At the DFT (r2SCAN) level, tetragonal Y₄Ir₃Au [#123] (P = 1.5 GPa) shows a lattice constant a of 3.384 Å, a lattice constant c of 14.31 Å, a density of 11.44 g/cm³, a mean distance to the nearest neighbour of 2.956 Å, a shortest distance from Y to its first shell of neighbours of 2.924 Å and a longest distance from Y to its first shell of neighbours of 3.457 Å. According to r²SCAN+rVV10, trigonal Ge₃S₂Te₄ [#156] (under biaxial strain of -0.5% in the (0001) plane) has a volume of 25 Å³/atom. According to vdW-DF-cx, LiZrPd2 [P63/mmc] has a formation energy of -0.5 eV/atom. According to DFT-PBEsol, MnGaO3 [P63/mmc] has a reflectance at 589 nm of 20.34 %, a refractive index at 589 nm of 2.593, an extinction coefficient at 589 nm of 0.332, a refractive index at 193 nm of 1.594 and an extinction coefficient at 193 nm of 1.157.